Computed values

| Formula | Symmetry | System | Functional | Remark | Result |
|---|---|---|---|---|---|
| Rb6Si2O7 | No. 14 | electrons | r2SCAN + spin-orbit coupling | - | Seebeck coefficient at 600 K (doping 1e+18 per cm³) -477 μV/K; Seebeck coefficient at 600 K (doping 1e+19 per cm³) -282 μV/K; Seebeck coefficient at 600 K (doping 1e+20 per cm³) -112 μV/K |
| In2Se2S | No. 109 | electrons | HSE06 + spin-orbit coupling | - | Seebeck coefficient at 600 K (doping 1e+18 per cm³) -405 μV/K; Seebeck coefficient at 600 K (doping 1e+19 per cm³) -215 μV/K; Seebeck coefficient at 600 K (doping 1e+20 per cm³) -73 μV/K |
| Ba2ZnSbN | No. 11 | electrons | r2SCAN + spin-orbit coupling | The undoped crystal's own electrons and holes change the coefficient by 10 μV/K or more up to 10¹⁸ per cm³ at 600 K and up to 10¹⁹ at 900 K, and the second set's often at heavier doping and lower temperature too. Those values, of which some even have their sign reversed, hang on the gap, and on giving electrons and holes the same relaxation time. r2SCAN usually makes a gap too narrow. HSE06 gives these bands a gap of 0.96 eV | Seebeck coefficient at 600 K (doping 1e+18 per cm³) -439 μV/K; Seebeck coefficient at 600 K (doping 1e+19 per cm³) -459 μV/K; Seebeck coefficient at 600 K (doping 1e+20 per cm³) -265 μV/K; Seebeck coefficient at 600 K (doping 1e+21 per cm³) -94 μV/K |
| LaNb7O12 | No. 14 | holes | r2SCAN + spin-orbit coupling | The undoped crystal's own electrons and holes change the coefficient by 10 μV/K or more up to 10¹⁹ per cm³ at 600 K and up to 10²⁰ at 900 K, and the second set's often at heavier doping and lower temperature too. Those values hang on the gap, and on giving electrons and holes the same relaxation time. r2SCAN usually makes a gap too narrow. In the DFT code and without spin-orbit coupling, HSE06 gives these bands a gap of 1.21 eV | Seebeck coefficient at 600 K (doping 1e+18 per cm³) 251 μV/K; Seebeck coefficient at 600 K (doping 1e+19 per cm³) 452 μV/K; Seebeck coefficient at 600 K (doping 1e+20 per cm³) 271 μV/K; Seebeck coefficient at 600 K (doping 1e+21 per cm³) 79 μV/K |
| SrCaGe | No. 62 | holes | r2SCAN + spin-orbit coupling | The undoped crystal's own electrons and holes change the coefficient by 10 μV/K or more up to 10¹⁸ per cm³ at 600 K and up to 10¹⁹ at 900 K, and the second set's often at heavier doping and lower temperature too. Those values, of which some even have their sign reversed, hang on the gap, and on giving electrons and holes the same relaxation time. r2SCAN usually makes a gap too narrow. HSE06 gives these bands a gap of 0.86 eV | Seebeck coefficient at 600 K (doping 1e+18 per cm³) 643 μV/K; Seebeck coefficient at 600 K (doping 1e+19 per cm³) 462 μV/K; Seebeck coefficient at 600 K (doping 1e+20 per cm³) 267 μV/K; Seebeck coefficient at 600 K (doping 1e+21 per cm³) 99 μV/K |
| hexagonal lanthanum(III) chloride | - | electrons | r2SCAN + spin-orbit coupling | The electrons are so heavy that they may hop rather than move in bands, which the calculation assumes | Seebeck coefficient at 600 K (doping 1e+18 per cm³) -918 μV/K; Seebeck coefficient at 600 K (doping 1e+19 per cm³) -719 μV/K; Seebeck coefficient at 600 K (doping 1e+20 per cm³) -521 μV/K; Seebeck coefficient at 600 K (doping 1e+21 per cm³) -322 μV/K |
| caesium hexafluorosilicate (Cs2SiF6) | No. 225 | holes | r2SCAN + spin-orbit coupling | The holes are so heavy that they may hop rather than move in bands, which the calculation assumes | Seebeck coefficient at 600 K (doping 1e+18 per cm³) 901 μV/K; Seebeck coefficient at 600 K (doping 1e+19 per cm³) 703 μV/K; Seebeck coefficient at 600 K (doping 1e+20 per cm³) 504 μV/K; Seebeck coefficient at 600 K (doping 1e+21 per cm³) 304 μV/K |
| CsTaB2O6 | Pmn21 | electrons | r2SCAN + spin-orbit coupling | - | Seebeck coefficient at 600 K (doping 1e+18 per cm³) -596 μV/K; Seebeck coefficient at 600 K (doping 1e+19 per cm³) -400 μV/K; Seebeck coefficient at 600 K (doping 1e+20 per cm³) -219 μV/K; Seebeck coefficient at 600 K (doping 1e+21 per cm³) -79 μV/K |
| GaTeCl | No. 58 | holes | r2SCAN + spin-orbit coupling | - | Seebeck coefficient at 600 K (doping 1e+18 per cm³) 555 μV/K; Seebeck coefficient at 600 K (doping 1e+19 per cm³) 359 μV/K; Seebeck coefficient at 600 K (doping 1e+20 per cm³) 183 μV/K; Seebeck coefficient at 600 K (doping 1e+21 per cm³) 77 μV/K |
| Ga4BiAs3 | Amm2 | holes | r2SCAN + spin-orbit coupling | The undoped crystal's own electrons and holes change the coefficient by 10 μV/K or more up to 10¹⁹ per cm³ at 300 K, up to 10²⁰ at 600 K and up to 10²⁰ at 900 K, and the second set's often at heavier doping and lower temperature too. Those values, of which some even have their sign reversed, hang on the overlap, and on giving electrons and holes the same relaxation time. r2SCAN can close a real gap. HSE06 gives these bands a gap of 0.04 eV | Seebeck coefficient at 600 K (doping 1e+18 per cm³) -17 μV/K; Seebeck coefficient at 600 K (doping 1e+19 per cm³) 13 μV/K; Seebeck coefficient at 600 K (doping 1e+20 per cm³) 101 μV/K; Seebeck coefficient at 600 K (doping 1e+21 per cm³) 33 μV/K |
| Li5NCl2 | No. 166 | holes | r2SCAN + spin-orbit coupling | - | Seebeck coefficient at 600 K (doping 1e+18 per cm³) 696 μV/K; Seebeck coefficient at 600 K (doping 1e+19 per cm³) 497 μV/K; Seebeck coefficient at 600 K (doping 1e+20 per cm³) 299 μV/K; Seebeck coefficient at 600 K (doping 1e+21 per cm³) 106 μV/K |
| Nd2HgO4 | C2/m | holes | r2SCAN + spin-orbit coupling | - | Seebeck coefficient at 600 K (doping 1e+18 per cm³) 798 μV/K; Seebeck coefficient at 600 K (doping 1e+19 per cm³) 599 μV/K; Seebeck coefficient at 600 K (doping 1e+20 per cm³) 401 μV/K; Seebeck coefficient at 600 K (doping 1e+21 per cm³) 200 μV/K |
| lithium trihydrogen selenite (Li(H2SeO3)(HSeO3)) | No. 7 | electrons | r2SCAN + spin-orbit coupling | - | Seebeck coefficient at 600 K (doping 1e+18 per cm³) -712 μV/K; Seebeck coefficient at 600 K (doping 1e+19 per cm³) -514 μV/K; Seebeck coefficient at 600 K (doping 1e+20 per cm³) -318 μV/K; Seebeck coefficient at 600 K (doping 1e+21 per cm³) -135 μV/K |
| Sr3Al4O9 | P-1 | holes | HSE06 + spin-orbit coupling | The holes are so heavy that they may hop rather than move in bands, which the calculation assumes | Seebeck coefficient at 600 K (doping 1e+18 per cm³) 806 μV/K; Seebeck coefficient at 600 K (doping 1e+19 per cm³) 608 μV/K; Seebeck coefficient at 600 K (doping 1e+20 per cm³) 410 μV/K; Seebeck coefficient at 600 K (doping 1e+21 per cm³) 212 μV/K |
| MgAl2Te3Se | No. 1 | electrons | HSE06 + spin-orbit coupling | - | Seebeck coefficient at 600 K (doping 1e+18 per cm³) -525 μV/K; Seebeck coefficient at 600 K (doping 1e+19 per cm³) -333 μV/K; Seebeck coefficient at 600 K (doping 1e+20 per cm³) -183 μV/K; Seebeck coefficient at 600 K (doping 1e+21 per cm³) -86 μV/K |
| Ba2YAg5S6 | No. 12 | holes | r2SCAN + spin-orbit coupling | - | Seebeck coefficient at 600 K (doping 1e+18 per cm³) 610 μV/K; Seebeck coefficient at 600 K (doping 1e+19 per cm³) 413 μV/K; Seebeck coefficient at 600 K (doping 1e+20 per cm³) 225 μV/K; Seebeck coefficient at 600 K (doping 1e+21 per cm³) 90 μV/K |
| gold monosulfide (AuS) | No. 12 | electrons | r2SCAN + spin-orbit coupling | The undoped crystal's own electrons and holes change the coefficient by 10 μV/K or more up to 10¹⁸ per cm³ at 600 K and up to 10¹⁹ at 900 K, and the second set's often at heavier doping and lower temperature too. Those values hang on the gap, and on giving electrons and holes the same relaxation time. r2SCAN usually makes a gap too narrow. HSE06 gives these bands a gap of 1.00 eV | Seebeck coefficient at 600 K (doping 1e+18 per cm³) -481 μV/K; Seebeck coefficient at 600 K (doping 1e+19 per cm³) -381 μV/K; Seebeck coefficient at 600 K (doping 1e+20 per cm³) -192 μV/K; Seebeck coefficient at 600 K (doping 1e+21 per cm³) -56 μV/K |
| C2H8Li2N10O3 | P-1 | holes | r2SCAN + spin-orbit coupling | The holes are so heavy that they may hop rather than move in bands, which the calculation assumes | Seebeck coefficient at 600 K (doping 1e+18 per cm³) 750 μV/K; Seebeck coefficient at 600 K (doping 1e+19 per cm³) 551 μV/K; Seebeck coefficient at 600 K (doping 1e+20 per cm³) 352 μV/K; Seebeck coefficient at 600 K (doping 1e+21 per cm³) 142 μV/K |
| CdGeAsP | I212121 | electrons | HSE06 + spin-orbit coupling | - | Seebeck coefficient at 600 K (doping 1e+18 per cm³) -263 μV/K; Seebeck coefficient at 600 K (doping 1e+19 per cm³) -107 μV/K |
| ordered Mg0.75Zn0.25O | No. 8 | holes | HSE06 + spin-orbit coupling | - | Seebeck coefficient at 600 K (doping 1e+18 per cm³) 786 μV/K; Seebeck coefficient at 600 K (doping 1e+19 per cm³) 588 μV/K; Seebeck coefficient at 600 K (doping 1e+20 per cm³) 392 μV/K; Seebeck coefficient at 600 K (doping 1e+21 per cm³) 209 μV/K |
| dibarium germanate (Ba2GeO4) | No. 14 | holes | r2SCAN + spin-orbit coupling | - | Seebeck coefficient at 600 K (doping 1e+18 per cm³) 769 μV/K; Seebeck coefficient at 600 K (doping 1e+19 per cm³) 571 μV/K; Seebeck coefficient at 600 K (doping 1e+20 per cm³) 374 μV/K; Seebeck coefficient at 600 K (doping 1e+21 per cm³) 184 μV/K |
| cubic silicon diphosphide | - | holes | r2SCAN + spin-orbit coupling | The undoped crystal's own electrons and holes change the coefficient by 10 μV/K or more up to 10²¹ per cm³ at 300 K, up to 10²¹ at 600 K and up to 10²¹ at 900 K, and the second set's often at heavier doping and lower temperature too. Those values hang on the overlap, and on giving electrons and holes the same relaxation time. r2SCAN can close a real gap. HSE06 gives these bands no gap | Seebeck coefficient at 600 K (doping 1e+18 per cm³) 13 μV/K; Seebeck coefficient at 600 K (doping 1e+19 per cm³) 13 μV/K; Seebeck coefficient at 600 K (doping 1e+20 per cm³) 14 μV/K; Seebeck coefficient at 600 K (doping 1e+21 per cm³) 14 μV/K |
| Ag2SiP2 | I-42d | holes | r2SCAN + spin-orbit coupling | The undoped crystal's own electrons and holes change the coefficient by 10 μV/K or more up to 10¹⁸ per cm³ at 600 K and up to 10¹⁹ at 900 K, and the second set's often at heavier doping and lower temperature too. Those values, of which some even have their sign reversed, hang on the gap, and on giving electrons and holes the same relaxation time. r2SCAN usually makes a gap too narrow. HSE06 gives these bands a gap of 0.62 eV | Seebeck coefficient at 600 K (doping 1e+18 per cm³) 233 μV/K; Seebeck coefficient at 600 K (doping 1e+19 per cm³) 236 μV/K; Seebeck coefficient at 600 K (doping 1e+20 per cm³) 102 μV/K; Seebeck coefficient at 600 K (doping 1e+21 per cm³) 82 μV/K |
| HfZrTiNi2Pd2As4 | No. 6 | electrons | HSE06 + spin-orbit coupling | - | Seebeck coefficient at 600 K (doping 1e+18 per cm³) -4 μV/K; Seebeck coefficient at 600 K (doping 1e+19 per cm³) -5 μV/K; Seebeck coefficient at 600 K (doping 1e+20 per cm³) -16 μV/K; Seebeck coefficient at 600 K (doping 1e+21 per cm³) -60 μV/K |
| ordered Sc0.25Ga0.75N | No. 8 | electrons | HSE06 + spin-orbit coupling | - | Seebeck coefficient at 600 K (doping 1e+18 per cm³) -396 μV/K; Seebeck coefficient at 600 K (doping 1e+19 per cm³) -206 μV/K; Seebeck coefficient at 600 K (doping 1e+20 per cm³) -67 μV/K |
| apatite-type Ba2La3Si3O12F | - | holes | r2SCAN + spin-orbit coupling | The holes are so heavy that they may hop rather than move in bands, which the calculation assumes | Seebeck coefficient at 600 K (doping 1e+18 per cm³) 754 μV/K; Seebeck coefficient at 600 K (doping 1e+19 per cm³) 556 μV/K; Seebeck coefficient at 600 K (doping 1e+20 per cm³) 359 μV/K; Seebeck coefficient at 600 K (doping 1e+21 per cm³) 174 μV/K |
| KIn3Cr2O8(OH)6 | No. 166 | holes | HSE06 + spin-orbit coupling | - | Seebeck coefficient at 600 K (doping 1e+18 per cm³) 642 μV/K; Seebeck coefficient at 600 K (doping 1e+19 per cm³) 444 μV/K; Seebeck coefficient at 600 K (doping 1e+20 per cm³) 247 μV/K; Seebeck coefficient at 600 K (doping 1e+21 per cm³) 72 μV/K |
| BaAlNbO5 | No. 15 | electrons | r2SCAN + spin-orbit coupling | - | Seebeck coefficient at 600 K (doping 1e+18 per cm³) -780 μV/K; Seebeck coefficient at 600 K (doping 1e+19 per cm³) -582 μV/K; Seebeck coefficient at 600 K (doping 1e+20 per cm³) -384 μV/K; Seebeck coefficient at 600 K (doping 1e+21 per cm³) -187 μV/K |
| 3R-indium(II) selenide | - | holes | HSE06 + spin-orbit coupling | - | Seebeck coefficient at 600 K (doping 1e+18 per cm³) 513 μV/K; Seebeck coefficient at 600 K (doping 1e+19 per cm³) 317 μV/K; Seebeck coefficient at 600 K (doping 1e+20 per cm³) 140 μV/K; Seebeck coefficient at 600 K (doping 1e+21 per cm³) 39 μV/K |
| γ-palladium dichloride | - | holes | r2SCAN + spin-orbit coupling | The undoped crystal's own electrons and holes change the coefficient by 10 μV/K or more up to 10¹⁸ per cm³ at 600 K and up to 10¹⁹ at 900 K, and the second set's often at heavier doping and lower temperature too. Those values, of which some even have their sign reversed, hang on the gap, and on giving electrons and holes the same relaxation time. r2SCAN usually makes a gap too narrow. HSE06 gives these bands a gap of 2.08 eV | Seebeck coefficient at 600 K (doping 1e+18 per cm³) 664 μV/K; Seebeck coefficient at 600 K (doping 1e+19 per cm³) 494 μV/K; Seebeck coefficient at 600 K (doping 1e+20 per cm³) 304 μV/K; Seebeck coefficient at 600 K (doping 1e+21 per cm³) 154 μV/K |
| Ag2HgSnTe2S2 | No. 5 | holes | r2SCAN + spin-orbit coupling | The undoped crystal's own electrons and holes change the coefficient by 10 μV/K or more up to 10¹⁸ per cm³ at 300 K, up to 10¹⁹ at 600 K and up to 10²⁰ at 900 K, and the second set's often at heavier doping and lower temperature too. Those values, of which some even have their sign reversed, hang on the gap, and on giving electrons and holes the same relaxation time. r2SCAN usually makes a gap too narrow. HSE06 gives these bands a gap of 0.58 eV | Seebeck coefficient at 600 K (doping 1e+18 per cm³) -95 μV/K; Seebeck coefficient at 600 K (doping 1e+19 per cm³) 248 μV/K; Seebeck coefficient at 600 K (doping 1e+20 per cm³) 255 μV/K; Seebeck coefficient at 600 K (doping 1e+21 per cm³) 117 μV/K |
| Ca2MgMoO6 | No. 14 | holes | HSE06 + spin-orbit coupling | The holes are so heavy that they may hop rather than move in bands, which the calculation assumes | Seebeck coefficient at 600 K (doping 1e+18 per cm³) 880 μV/K; Seebeck coefficient at 600 K (doping 1e+19 per cm³) 682 μV/K; Seebeck coefficient at 600 K (doping 1e+20 per cm³) 484 μV/K; Seebeck coefficient at 600 K (doping 1e+21 per cm³) 290 μV/K |